First-principles data

Sn8ZnNi (C222, orthorhombic) ((100) biaxial strain, ε = +1.5%) was studied in PET-MAD-S 1.6 (machine-learned potential), where its E_strained − E_unstrained equals 1.460 meV/atom and its mean in-plane normal stress in the tension-positive convention equals 0.567 GPa.
Within SevenNet-0 (machine-learned potential), BaSrZr2O6 (P4/mmm) (-4.5% biaxial strain in the (001) plane) is found to have an E_strained − E_unstrained of 74.13 meV/atom and a mean in-plane normal stress in the tension-positive convention of -19.09 GPa.